crystal  case  method  remark  result
(101) face of alpha-cristobalite SiO2 carrying 4.9 hydroxyls per square nanometre as single silanols  Si atom (in a molecule with no bond to the surface; bonded to N and 3 C) of intact adsorbed SiMe3(NMe2), adsorption density 0.61 nm⁻²  PBEsol ΔSCF on r2SCAN+rVV10 geometries  its lab check passed, but had no case like this  Si 2p3/2 core ionization energy (relative to the vacuum level of the surface with no adsorbate, calibrated using one experimental peak) 106.08 eV; ΔEB(Si 2p3/2) relative to the substrate line -2.32 eV
H-terminated Si(100)-(2×1) (one H per dimer atom)  surface Si atom (bonded to H and 3 Si, and to B of the adsorbate; 0.1 Å below the adsorbate-free surface's top heavy atom) beside intact adsorbed BH3, adsorption density 0.85 nm⁻²  r2SCAN ΔSCF on r2SCAN+rVV10 geometries  its lab check passed, but had no case like this  Si 2p3/2 core ionization energy (relative to the vacuum level of the surface with no adsorbate, calibrated using one experimental peak) 104.82 eV; ΔEB(Si 2p3/2) relative to the substrate line 0.97 eV; Si 2p3/2 initial-state shift vs. the substrate line 0.75 eV; Si 2p3/2 final-state shift vs. the substrate line 0.22 eV
α-Al2O3 (0001) (hydroxylated, bridging OH: 15.3 nm⁻²)  Si atom (in C8H11O2Si; bonded to 2 O and C, and to O of the surface) of the adsorbed product of the step O-H* + SiPh(OMe)3 → O-SiPh(OMe)2* + MeOH, adsorption density 0.73 nm⁻²  r2SCAN ΔSCF on r2SCAN+rVV10 geometries  its lab check passed, but had no case like this; the product may have lower forms  Si 2p3/2 core ionization energy (relative to the vacuum level of the surface with no adsorbate, calibrated using one experimental peak) 106.31 eV
bare Si0.5Ge0.5(100), with buckled dimers (p(2×2))  Si atom (in H2ISi; bonded to 2 H and I, and to Ge of the surface) of reacted SiH2I2 (split into H2ISi (on Ge and Si) and I (on Si)), coverage 0.82 per nm²  r2SCAN ΔSCF on r2SCAN+rVV10 geometries  its lab check passed, but had no case like this; one random arrangement of the alloy; other products may be lower; less sure, as electrons probably drifted into a level that the hole pulls down  Si 2p3/2 core ionization energy (relative to the vacuum level of the surface with no adsorbate, calibrated using one experimental peak) 105.87 eV; ΔEB(Si 2p3/2) relative to the substrate line 1.66 eV; Si 2p3/2 final-state shift vs. the substrate line 0.58 eV
bare (010) surface of NiSi (space group Pnma, b < a and b < c)  surface Si atom (bonded to 4 Ni, and to O of the adsorbate; 0.2 Å above the adsorbate-free surface's top heavy atom) beside intact adsorbed Co(CO)3(NO), adsorption density 0.89 nm⁻²  PBEsol ΔSCF on r2SCAN+rVV10 geometries  its lab check passed, but had no case like this; the thin slab distorts; the surface is metastable, as it has a lower form; partly dissociated, with a bond stretched by over 18%; a bond of the surface opens  Si 2p3/2 core-electron binding energy (CEBE) from EF on a scale anchored to one measured line 100.13 eV; ΔEB(Si 2p3/2) relative to the substrate line 0.37 eV
gaseous bis(bis(trimethylsilyl)amido)tin (Sn(hmds)2)  Si atom (bonded to N and 3 C; one of 4 alike), free molecule  PBEsol ΔSCF on r2SCAN+rVV10 geometries  -  vacuum-referenced Si 2p3/2 core-level binding energy calibrated against one experimental peak 105.57 eV; Si 2p3/2 XPS peak shift in binding energy, referenced to Si with 4 bonded H neighbours in SiH4 vapour -1.53 eV
β-Si3N4(0001) with 6.0 NH2 and 6.0 NH per nm²  Si atom (in C2H9N2Si; bonded to H and 2 N, and to N of the surface) of the adsorbed product of the step N-SiH(NMe2)2* + NH3 → N-SiH(NH2)(NMe2)* + HNMe2 (earlier: SiH(NMe2)3 binds at N-H and loses NMe2 as HNMe2), coverage 0.67 per nm²  r2SCAN ΔSCF on r2SCAN+rVV10 geometries  its lab check passed, but had no case like this; the product may have lower forms  Si 2p3/2 core ionization energy (relative to the vacuum level of the surface with no adsorbate, calibrated using one experimental peak) 105.10 eV; ΔEB(Si 2p3/2) relative to the substrate line 0.43 eV; Si 2p3/2 initial-state shift vs. the substrate line -0.13 eV; Si 2p3/2 final-state shift vs. the substrate line 0.56 eV
Ge(100)-2×1 surface saturated with H–Ge–Ge–SH dimers, all oriented the same way within a row  Si atom (in C3H9Si; bonded to 3 C, and to S of the surface) of the adsorbed product of the step S-H* + SiMe3(NMe2) → S-SiMe3* + HNMe2, adsorption density 0.78 nm⁻²  HSE06 ΔSCF on r2SCAN+rVV10 geometries  its lab check passed, but had no case like this; the product may have lower forms  Si 2p3/2 core ionization energy (relative to the vacuum level of the surface with no adsorbate, calibrated using one experimental peak) 105.45 eV
clean C54 TiSi2(001) surface  surface Si atom (bonded to H, Si and 4 Ti; level with the adsorbate-free surface's top heavy atom) beside reacted H2S (split into SH (on Si and Ti) and H (on Si and Ti)), adsorption density 0.64 nm⁻²  r2SCAN ΔSCF on r2SCAN+rVV10 geometries  its lab check passed, but had no case like this; the thin slab distorts; the surface is metastable, as it has a lower form; other products may be lower  Si 2p3/2 core-electron binding energy (CEBE) from EF on a scale anchored to one measured line 99.51 eV; ΔEB(Si 2p3/2) relative to the substrate line 0.53 eV; Si 2p3/2 initial-state shift vs. the substrate line 0.64 eV; Si 2p3/2 final-state shift vs. the substrate line -0.11 eV
clean Ru(0001)  Si atom (in ClSi; bonded to Cl, and to 3 Ru of the surface) of reacted SiH3Cl (split into ClSi (on Ru) and 3 × H (on Ru)), adsorption density 0.99 nm⁻²  r2SCAN ΔSCF on r2SCAN+rVV10 geometries  its lab check passed, but had no case like this; other products may be lower  Si 2p3/2 core-electron binding energy (CEBE) from EF on a scale anchored to one measured line 99.77 eV
clean Co(0001)  Si atom (in C3H9Si; bonded to 3 C, and to 3 Co of the surface) of reacted SiHMe3 (split into C3H9Si (on Co) and H (on Co)), adsorption density 1.19 nm⁻²  RPBE ΔSCF on r2SCAN+rVV10 geometries  its lab check passed, but had no case like this; other products may be lower  Si 2p3/2 core-electron binding energy (CEBE) from EF on a scale anchored to one measured line 99.46 eV
clean Mo(110)  Si atom (bonded to 2 H, and to 3 Mo of the surface) of intact adsorbed SiH4, adsorption density 0.89 nm⁻²  PBEsol ΔSCF on r2SCAN+rVV10 geometries  its lab check passed, but had no case like this; partly dissociated, with a bond stretched by over 18%; at best metastable, as a reacted form is lower  Si 2p3/2 core-electron binding energy (CEBE) from EF on a scale anchored to one measured line 100.14 eV
bare CoSi2(111), ending in a Si-Co-Si trilayer  surface Si atom (bonded to 3 Co and 3 Si, and to O of the adsorbate; level with the adsorbate-free surface's top heavy atom) beside intact adsorbed AlMe2(OiPr), coverage 0.91 per nm²  PBEsol ΔSCF on r2SCAN+rVV10 geometries  its lab check passed, but had no case like this; at best metastable, as a reacted form is lower  Si 2p3/2 core-electron binding energy (CEBE) from EF on a scale anchored to one measured line 99.82 eV; ΔEB(Si 2p3/2) relative to the substrate line 0.25 eV
bare RuAl(110)  Si atom (bonded to 3 Cl and Si; one of 2 alike) of intact adsorbed Si2Cl6, coverage 1.00 per nm²  PBEsol ΔSCF on r2SCAN+rVV10 geometries  its lab check passed, but had no case like this; at best metastable, as a reacted form is lower  Si 2p3/2 core-electron binding energy (CEBE) from EF on a scale anchored to one measured line 102.52 eV